Computed values

Crystal & Symmetry & Method & Lattice parameter along the a axis [Å] & Unit-cell parameter c [Å] \\
\hline
W3MoS3Se5 & No. 156 & PBE+D3(BJ) & 3.231 & 25.07 \\